Calculated properties

- cubic ZrFeCo4 in F-43m, under biaxial strain of -3.6% in the (001) plane, other dimensions fixed: hybrid DFT (HSE06) total magnetic moment per atom 1.46 Bohr magnetons per atom
- alpha-Fe: WC total magnetic moment per atom 2.07 Bohr magnetons per atom; vs expt.: saturation moment per atom 2.22 μB (bulk)
- cubic Mo3Fe in Pm-3n, constrained to the V3Fe lattice: r²SCAN+rVV10 total magnetic moment per atom 0.56 Bohr magnetons per atom
- trigonal Hf3VS2Se6 in P3m1: HSE06+D3(BJ) total magnetic moment per atom 0.08 Bohr magnetons per atom
- HfZrVTe6 in Cm, spins ferromagnetic: vdW-DF-cx total magnetic moment per atom 0.17 Bohr magnetons per atom
- Co2PdFe4 in I4mm: hybrid DFT (HSE06) total magnetic moment per atom 2.30 Bohr magnetons per atom
- tetragonal Fe4Pt3Ni in I4/mmm: vdW-DF-cx total magnetic moment per atom 1.62 Bohr magnetons per atom
- Mn4HgO5 in I4/m, spins alternating (001) planes: hybrid DFT (HSE06) total magnetic moment per atom 0.00 Bohr magnetons per atom